Calculated properties

PBEsol+D3 gives Sr2AuP in Fm-3m a calculated band gap of 0.48 eV.